| Crystal | System | Theory | Remark | Result |
|---|---|---|---|---|
| neutral Sc atom interacting with a neutral Ni atom in vacuum | lowest-lying state found, classical elastic scattering, repulsive part of the interaction, vs. relative kinetic energy | scalar-relativistic PBE0 | not checked against measurements | momentum-transport cross section for collisions at 100 eV 2.97 Å²; momentum-transport cross section for collisions at 300 eV 1.83 Å²; momentum-transport cross section for collisions at 1000 eV 1.00 Å²; momentum-transport cross section for collisions at 3000 eV 0.507 Å² |
| neutral Mo atom interacting with a neutral Pb atom in vacuum | lowest-lying state found, classical elastic scattering, repulsive part of the interaction, vs. relative kinetic energy | scalar-relativistic r2SCAN | not checked against measurements | momentum-transport cross section for collisions at 100 eV 5.78 Å²; momentum-transport cross section for collisions at 300 eV 3.67 Å²; momentum-transport cross section for collisions at 1000 eV 2.10 Å²; momentum-transport cross section for collisions at 3000 eV 1.17 Å² |
| neutral Ar atom interacting with a neutral Zn atom in vacuum | lowest-lying state found, classical elastic scattering, repulsive part of the interaction, vs. relative kinetic energy | scalar-relativistic Hartree-Fock | not checked against measurements | momentum-transport cross section for collisions at 100 eV 3.42 Å²; momentum-transport cross section for collisions at 300 eV 1.94 Å²; momentum-transport cross section for collisions at 1000 eV 1.01 Å²; momentum-transport cross section for collisions at 3000 eV 0.488 Å² |
| neutral Cd atom interacting with a neutral Xe atom in vacuum | lowest-lying state found, classical elastic scattering, repulsive part of the interaction, vs. relative kinetic energy | scalar-relativistic PBE0 | not checked against measurements | momentum-transport cross section for collisions at 100 eV 5.68 Å²; momentum-transport cross section for collisions at 300 eV 3.65 Å²; momentum-transport cross section for collisions at 1000 eV 2.08 Å²; momentum-transport cross section for collisions at 3000 eV 1.12 Å² |
| an isolated pair of neutral Al and Ru atoms | lowest electronic state found, classical scattering by the repulsive part of the potential, by centre-of-mass energy | scalar-relativistic MP2 | not checked against measurements; less sure, as one determinant describes the pair poorly | momentum-transport cross section for collisions at 300 eV 2.17 Å²; momentum-transport cross section for collisions at 1000 eV 1.07 Å²; momentum-transport cross section for collisions at 3000 eV 0.514 Å² |
| neutral K atom interacting with a neutral Cr atom in vacuum | lowest-lying state found, classical elastic scattering, repulsive part of the interaction, vs. relative kinetic energy | scalar-relativistic LDA | not checked against measurements | momentum-transport cross section for collisions at 100 eV 3.20 Å²; momentum-transport cross section for collisions at 300 eV 1.85 Å²; momentum-transport cross section for collisions at 1000 eV 0.953 Å²; momentum-transport cross section for collisions at 3000 eV 0.445 Å² |
| neutral Ca atom interacting with a neutral Cr atom in vacuum | lowest-lying state found, classical elastic scattering, repulsive part of the interaction, vs. relative kinetic energy | scalar-relativistic MP2 | not checked against measurements; far from CCSD(T), as second order isn't enough | momentum-transport cross section for collisions at 100 eV 3.11 Å²; momentum-transport cross section for collisions at 300 eV 1.83 Å²; momentum-transport cross section for collisions at 1000 eV 0.968 Å²; momentum-transport cross section for collisions at 3000 eV 0.458 Å² |
| neutral Tc atom interacting with a neutral Rh atom in vacuum | lowest-lying state found, classical elastic scattering, repulsive part of the interaction, vs. relative kinetic energy | scalar-relativistic MP2 | not checked against measurements; less sure, as one determinant describes the pair poorly; far from CCSD(T), as second order isn't enough | momentum-transport cross section for collisions at 300 eV 3.01 Å²; momentum-transport cross section for collisions at 1000 eV 1.79 Å²; momentum-transport cross section for collisions at 3000 eV 0.969 Å² |
| neutral Kr atom interacting with a neutral Hf atom in vacuum | lowest-lying state found, classical elastic scattering, repulsive part of the interaction, vs. relative kinetic energy | scalar-relativistic MP2 | not checked against measurements | momentum-transport cross section for collisions at 100 eV 5.09 Å²; momentum-transport cross section for collisions at 300 eV 3.18 Å²; momentum-transport cross section for collisions at 1000 eV 1.76 Å² |
| neutral C atom interacting with a neutral In atom in vacuum | lowest-lying state found, classical elastic scattering, repulsive part of the interaction, vs. relative kinetic energy | scalar-relativistic Hartree-Fock | not checked against measurements | momentum-transport cross section for collisions at 100 eV 2.74 Å²; momentum-transport cross section for collisions at 300 eV 1.55 Å²; momentum-transport cross section for collisions at 1000 eV 0.749 Å²; momentum-transport cross section for collisions at 3000 eV 0.326 Å² |
| neutral C atom interacting with a neutral Rh atom in vacuum | lowest-lying state found, classical elastic scattering, repulsive part of the interaction, vs. relative kinetic energy | scalar-relativistic ωB97M-V | not checked against measurements | momentum-transport cross section for collisions at 100 eV 2.28 Å²; momentum-transport cross section for collisions at 300 eV 1.43 Å²; momentum-transport cross section for collisions at 1000 eV 0.696 Å²; momentum-transport cross section for collisions at 3000 eV 0.306 Å² |
| an isolated pair of neutral As and W atoms | lowest electronic state found, classical scattering by the repulsive part of the potential, by centre-of-mass energy | scalar-relativistic MP2 | not checked against measurements; less sure, as one determinant describes the pair poorly | momentum-transport cross section for collisions at 100 eV 4.68 Å² |
| neutral Cr atom interacting with a neutral Xe atom in vacuum | lowest-lying state found, classical elastic scattering, repulsive part of the interaction, vs. relative kinetic energy | scalar-relativistic MP2 | not checked against measurements; less sure, as one determinant describes the pair poorly | momentum-transport cross section for collisions at 100 eV 4.76 Å²; momentum-transport cross section for collisions at 300 eV 2.90 Å²; momentum-transport cross section for collisions at 1000 eV 1.51 Å²; momentum-transport cross section for collisions at 3000 eV 0.784 Å² |
| isolated system of two neutral zinc atoms | lowest-lying state found, classical elastic scattering, repulsive part of the interaction, vs. relative kinetic energy | scalar-relativistic ωB97M-V | not checked against measurements | momentum-transport cross section for collisions at 100 eV 3.65 Å²; momentum-transport cross section for collisions at 300 eV 2.29 Å²; momentum-transport cross section for collisions at 1000 eV 1.22 Å²; momentum-transport cross section for collisions at 3000 eV 0.616 Å² |
| neutral Na atom interacting with a neutral Nb atom in vacuum | lowest-lying state found, classical elastic scattering, repulsive part of the interaction, vs. relative kinetic energy | scalar-relativistic PBE0 | not checked against measurements | momentum-transport cross section for collisions at 100 eV 3.45 Å²; momentum-transport cross section for collisions at 300 eV 1.90 Å²; momentum-transport cross section for collisions at 1000 eV 0.948 Å²; momentum-transport cross section for collisions at 3000 eV 0.441 Å² |
| neutral Be atom interacting with a neutral O atom in vacuum | lowest-lying state found, classical elastic scattering, repulsive part of the interaction, vs. relative kinetic energy | scalar-relativistic ωB97M-V | not checked against measurements | momentum-transport cross section for collisions at 100 eV 1.08 Å²; momentum-transport cross section for collisions at 300 eV 0.460 Å²; momentum-transport cross section for collisions at 1000 eV 0.160 Å²; momentum-transport cross section for collisions at 3000 eV 0.0495 Å² |
| neutral Li atom interacting with a neutral Bi atom in vacuum | lowest-lying state found, classical elastic scattering, repulsive part of the interaction, vs. relative kinetic energy | scalar-relativistic ωB97M-V | not checked against measurements | momentum-transport cross section for collisions at 100 eV 2.49 Å²; momentum-transport cross section for collisions at 300 eV 1.34 Å²; momentum-transport cross section for collisions at 1000 eV 0.584 Å²; momentum-transport cross section for collisions at 3000 eV 0.244 Å² |
| neutral P atom interacting with a neutral S atom in vacuum | lowest-lying state found, classical elastic scattering, repulsive part of the interaction, vs. relative kinetic energy | scalar-relativistic r2SCAN | not checked against measurements | momentum-transport cross section for collisions at 100 eV 3.12 Å²; momentum-transport cross section for collisions at 300 eV 1.68 Å²; momentum-transport cross section for collisions at 1000 eV 0.749 Å²; momentum-transport cross section for collisions at 3000 eV 0.312 Å² |
| neutral Ti atom interacting with a neutral W atom in vacuum | lowest-lying state found, classical elastic scattering, repulsive part of the interaction, vs. relative kinetic energy | scalar-relativistic PBE0 | not checked against measurements | momentum-transport cross section for collisions at 100 eV 3.90 Å²; momentum-transport cross section for collisions at 300 eV 2.57 Å²; momentum-transport cross section for collisions at 1000 eV 1.48 Å²; momentum-transport cross section for collisions at 3000 eV 0.795 Å² |
| neutral Li atom interacting with a neutral Mn atom in vacuum | lowest-lying state found, classical elastic scattering, repulsive part of the interaction, vs. relative kinetic energy | scalar-relativistic MP2 | not checked against measurements; less sure, as one determinant describes the pair poorly | momentum-transport cross section for collisions at 100 eV 1.49 Å²; momentum-transport cross section for collisions at 300 eV 0.734 Å²; momentum-transport cross section for collisions at 1000 eV 0.297 Å²; momentum-transport cross section for collisions at 3000 eV 0.111 Å² |
| an isolated pair of neutral Cl and Hf atoms | lowest electronic state found, classical scattering by the repulsive part of the potential, by centre-of-mass energy | scalar-relativistic CCSD(T) | not checked against measurements | momentum-transport cross section for collisions at 100 eV 4.16 Å²; momentum-transport cross section for collisions at 300 eV 2.54 Å²; momentum-transport cross section for collisions at 1000 eV 1.34 Å² |
| neutral Kr atom interacting with a neutral Mo atom in vacuum | lowest-lying state found, classical elastic scattering, repulsive part of the interaction, vs. relative kinetic energy | scalar-relativistic MP2 | not checked against measurements; less sure, as one determinant describes the pair poorly | momentum-transport cross section for collisions at 100 eV 4.88 Å²; momentum-transport cross section for collisions at 300 eV 3.04 Å²; momentum-transport cross section for collisions at 1000 eV 1.61 Å²; momentum-transport cross section for collisions at 3000 eV 0.842 Å² |
| an isolated pair of neutral Ga and Kr atoms | lowest electronic state found, classical scattering by the repulsive part of the potential, by centre-of-mass energy | scalar-relativistic CCSD(T) | not checked against measurements | momentum-transport cross section for collisions at 100 eV 4.17 Å²; momentum-transport cross section for collisions at 300 eV 2.51 Å²; momentum-transport cross section for collisions at 1000 eV 1.39 Å²; momentum-transport cross section for collisions at 3000 eV 0.723 Å² |
| neutral Zn atom interacting with a neutral Te atom in vacuum | lowest-lying state found, classical elastic scattering, repulsive part of the interaction, vs. relative kinetic energy | scalar-relativistic LDA | not checked against measurements | momentum-transport cross section for collisions at 100 eV 4.36 Å²; momentum-transport cross section for collisions at 300 eV 2.83 Å²; momentum-transport cross section for collisions at 1000 eV 1.59 Å²; momentum-transport cross section for collisions at 3000 eV 0.839 Å² |
| neutral Fe atom interacting with a neutral Rb atom in vacuum | lowest-lying state found, classical elastic scattering, repulsive part of the interaction, vs. relative kinetic energy | scalar-relativistic ωB97M-V | not checked against measurements | momentum-transport cross section for collisions at 100 eV 3.81 Å²; momentum-transport cross section for collisions at 300 eV 2.38 Å²; momentum-transport cross section for collisions at 1000 eV 1.31 Å²; momentum-transport cross section for collisions at 3000 eV 0.664 Å² |
| neutral Xe atom interacting with a neutral Hf atom in vacuum | lowest-lying state found, classical elastic scattering, repulsive part of the interaction, vs. relative kinetic energy | scalar-relativistic LDA | not checked against measurements | momentum-transport cross section for collisions at 100 eV 5.93 Å²; momentum-transport cross section for collisions at 300 eV 3.72 Å²; momentum-transport cross section for collisions at 1000 eV 2.10 Å²; momentum-transport cross section for collisions at 3000 eV 1.18 Å² |
| neutral H atom interacting with a neutral Os atom in vacuum | lowest-lying state found, classical elastic scattering, repulsive part of the interaction, vs. relative kinetic energy | scalar-relativistic LDA | not checked against measurements | momentum-transport cross section for collisions at 100 eV 1.17 Å²; momentum-transport cross section for collisions at 300 eV 0.588 Å²; momentum-transport cross section for collisions at 1000 eV 0.229 Å²; momentum-transport cross section for collisions at 3000 eV 0.0847 Å² |
| neutral B atom interacting with a neutral W atom in vacuum | lowest-lying state found, classical elastic scattering, repulsive part of the interaction, vs. relative kinetic energy | scalar-relativistic CCSD(T) | not checked against measurements | momentum-transport cross section for collisions at 100 eV 2.51 Å²; momentum-transport cross section for collisions at 300 eV 1.47 Å²; momentum-transport cross section for collisions at 1000 eV 0.710 Å²; momentum-transport cross section for collisions at 3000 eV 0.324 Å² |
| neutral Ni atom interacting with a neutral Ge atom in vacuum | lowest-lying state found, classical elastic scattering, repulsive part of the interaction, vs. relative kinetic energy | scalar-relativistic r2SCAN | not checked against measurements | momentum-transport cross section for collisions at 100 eV 3.54 Å²; momentum-transport cross section for collisions at 300 eV 2.27 Å²; momentum-transport cross section for collisions at 1000 eV 1.22 Å²; momentum-transport cross section for collisions at 3000 eV 0.616 Å² |
| neutral Ga atom interacting with a neutral Nb atom in vacuum | lowest-lying state found, classical elastic scattering, repulsive part of the interaction, vs. relative kinetic energy | scalar-relativistic CCSD(T) | not checked against measurements; less sure, as one determinant describes the pair poorly | momentum-transport cross section for collisions at 100 eV 4.26 Å²; momentum-transport cross section for collisions at 300 eV 2.62 Å²; momentum-transport cross section for collisions at 1000 eV 1.43 Å² |
| neutral O atom interacting with a neutral Sn atom in vacuum | lowest-lying state found, classical elastic scattering, repulsive part of the interaction, vs. relative kinetic energy | scalar-relativistic MP2 | not checked against measurements | momentum-transport cross section for collisions at 100 eV 3.07 Å²; momentum-transport cross section for collisions at 300 eV 1.80 Å²; momentum-transport cross section for collisions at 1000 eV 0.891 Å²; momentum-transport cross section for collisions at 3000 eV 0.405 Å² |
| neutral As atom interacting with a neutral Hg atom in vacuum | lowest-lying state found, classical elastic scattering, repulsive part of the interaction, vs. relative kinetic energy | scalar-relativistic Hartree-Fock | not checked against measurements | momentum-transport cross section for collisions at 100 eV 4.94 Å²; momentum-transport cross section for collisions at 300 eV 3.22 Å²; momentum-transport cross section for collisions at 1000 eV 1.83 Å²; momentum-transport cross section for collisions at 3000 eV 1.01 Å² |